DFT results

We ran HSE06 on monoclinic Ni$_2$PtSe$_6$ (space group C2/m) and found that its theoretical band gap with SOC is 0.00 eV.